- B on Si's site with added H near the interface of nitrided SiO2 on 4H-SiC(11-20), depth 1.9 Å in 4H-SiC, interface 1: TASK (remark: one site in one model; one charge is only metastable; the same calculation in HSE06 missed its lab check) transition level above valence band of 4H-SiC (+2/+1) -0.44 eV, transition level above valence band of 4H-SiC (+1/0) -0.73 eV, transition level above valence band of 4H-SiC (0/-1) 3.34 eV